DFT results

## quartz (silicon(IV) oxide) (P3_221, #154), F(O)–V(O), net spin moment: 0 μB for charge +3, 1 μB for charge +2, metastable defect configuration for charge +2
HISS results
remark: one charge is never the lowest (negative U); the pair isn't bound at some charges; an unsure charge correction; one vibration describes it poorly; such values missed their lab check
Huang–Rhys factor in charge state +3, starting from the geometry of charge state +2: 65
1D effective phonon energy ħΩ, charge +3, +3/+2 CCD: 33 meV
1D effective phonon energy ħΩ, charge +2, +3/+2 CCD: 20 meV
FWHM at 0 K of the luminescence from hole capture by a centre of charge +2: 0.52 eV

## monoclinic ZrO2 (P21/c), N on O's site, on the O site with 3 Zr neighbours at a mean 2.09 Å, net spin 0 μB at charge +1 and 1 μB at charge 0
HISS results
remark: one charge is never the lowest (negative U); a lower electronic state was found; one vibration describes it poorly; such values missed their lab check
Huang–Rhys factor in charge state +1, starting from the geometry of charge state 0: 32
1D effective phonon energy ħΩ, charge +1, +1/0 CCD: 83 meV
1D effective phonon energy ħΩ, charge 0, +1/0 CCD: 41 meV